Computed values

* TlYbF3 in Pm-3m: GGA-PBEsol C44 18.68 GPa, median optical transition energy 7.689 eV, VRH Poisson's ratio 0.308, longitudinal wave speed c_L in a polycrystal 3.592 km s⁻¹, polycrystalline transverse sound velocity 1.892 km s⁻¹, Debye temperature derived from elastic moduli 248.2 K
* trigonal Cr2Mo4Ta3 in P-3m1: MACE-MPA-0 (machine-learned potential) C44 110.5 GPa, VRH Poisson's ratio 0.363, longitudinal wave speed c_L in a polycrystal 5.664 km s⁻¹, polycrystalline transverse sound velocity 2.627 km s⁻¹, Debye temperature derived from elastic moduli 352.5 K
* tetragonal F2OP2Sr2Ti2 in I4/mmm: SevenNet-l3i5 (machine-learned potential) C44 34.44 GPa, VRH Poisson's ratio 0.285, longitudinal wave speed c_L in a polycrystal 5.574 km s⁻¹, polycrystalline transverse sound velocity 3.057 km s⁻¹, Debye temperature derived from elastic moduli 391.3 K
* rhombohedral Lu6O12Te in R-3: SevenNet-l3i5 (machine-learned potential) C44 83.10 GPa, VRH Poisson's ratio 0.294, longitudinal wave speed c_L in a polycrystal 5.285 km s⁻¹, polycrystalline transverse sound velocity 2.856 km s⁻¹, Debye temperature derived from elastic moduli 404.3 K